{"formula": "second intermediate in the aqueous cleavage of the Si-Si bond of Si(SiH3)(OH)F-SiH3 (a cluster model of silicon) by HF2⁻", "case": "3 further explicit waters, etchant at 1 mol/L, associative path; at this point: with the bond broken and a new group on the center", "xc": "B3LYP-D4/C-PCM", "Si–Si distance to the leaving group [Å]": 4.931}
{"formula": "second transition state in the aqueous cleavage of the Si-Si bond of Si(OSiH3)3-SiH3 (a cluster model of silicon under its native oxide) by HF", "case": "3 further explicit waters, etchant at 1 mol/L, associative path; at this point: Si-Si breaks", "xc": "B3LYP-D4/C-PCM", "Si–Si distance to the leaving group [Å]": 3.020, "imaginary frequency (absolute value) [cm-1]": 141}